SevenNet-0 (machine-learned potential) predicts that a neutral Y-on-Ru antisite defect (YRu) in C1 Ga2 Ru2 Y1 [#123] (pure-element reservoirs, 24-atom supercell) has a formation energy of 1.03 eV.
SevenNet-l3i5 (machine-learned potential) gives a neutral vacancy on the Sc sublattice (VSc) in Ag1 Au1 Sc1 Y1 [#216] (pure-element reservoirs, 32-atom supercell) a formation energy of 1.34 eV.
GGA-PBEsol gives a neutral Al-on-Sc antisite defect (AlSc) in Al1 Ga2 Sc2 [#127] (pure-element reservoirs, 30-atom supercell) a formation energy of 1.85 eV.
r²SCAN predicts that a neutral Si interstitial (Si_i) in Ge9 Si3 Sn4 [#1] (pure-element reservoirs, 32-atom supercell) (remark: doubtful: a label or description may not fit the structure that was computed) has a formation energy of 2.59 eV.
GGA-PBEsol gives a neutral vacancy on the Pd sublattice (v_Pd) (site 1 of 4) in Pd9 Ti2 V1 [#123] (pure-element reservoirs, 48-atom supercell) a formation energy of 2.27 eV.
SOGGA predicts that a neutral vacancy on the Cl sublattice (VCl) in Cl1 Fr2 H1 [#166] (pure-element reservoirs, 28-atom supercell) (remark: doubtful: it includes the strain energy of another functional's geometry) has a formation energy of 4.10 eV.
GGA-PBEsol gives a neutral vacancy on the Se sublattice (VSe) in Cs1 Li1 O4 Se1 [#216] (pure-element reservoirs, 56-atom supercell) (remark: doubtful: the cell's symmetry or starting geometry may have kept it from a lower structure) a formation energy of 11.23 eV.
LDA gives a neutral vacancy on the Pt sublattice (VPt) in Co1 Pt1 Ti1 W1 [#47] (pure-element reservoirs, 32-atom supercell) (remark: doubtful: it includes the strain energy of another functional's geometry) a formation energy of 4.36 eV.
r2SCAN+D3(BJ) predicts that a neutral vacancy on the Si sublattice (VSi) in K3 Si1 Te3 [#12] (pure-element reservoirs, 28-atom supercell) (remark: doubtful: it includes the strain energy of another functional's geometry) has a formation energy of 2.88 eV.
AM05 gives a neutral vacancy on the Te sublattice (VTe) (next to 1 Cd and 3 Zn) in Cd3 S4 Te2 Zn3 [#8] (pure-element reservoirs, 36-atom supercell) (remark: doubtful: it includes the strain energy of another functional's geometry) a formation energy of 2.07 eV.
GGA-PBEsol predicts that a neutral vacancy on the Zn sublattice (VZn) in Cu1 La1 Pd1 Zn1 [#160] (pure-element reservoirs, 32-atom supercell) has a formation energy of 1.49 eV.
HSE06 gives a neutral Zn-on-Te antisite defect (ZnTe) in S3 Te1 Zn4 [#115] (pure-element reservoirs, 32-atom supercell) (remark: doubtful: it includes the strain energy of another functional's geometry) a formation energy of 2.93 eV.
r2SCAN+D3(BJ) gives a neutral vacancy on the Br sublattice (VBr) in Br6 Cu2 Te1 [#148] (pure-element reservoirs, 36-atom supercell) a formation energy of 1.75 eV.
GGA-PBEsol predicts that a neutral Rh-on-Zr antisite defect (RhZr) in Rh3 Ti1 Zr2 [#71] (pure-element reservoirs, 36-atom supercell) has a formation energy of 1.67 eV.
GGA-PBEsol gives a neutral Si vacancy (site 4 of 5) in Ge9Si5 [Cm] (42-atom cell, Si-rich) (remark: doubtful) a formation energy of 2.99 eV.
r²SCAN gives a neutral Zn vacancy in Sc3ZnO [Pm-3m] (40-atom cell, from the pure elements) a formation energy of 4.11 eV.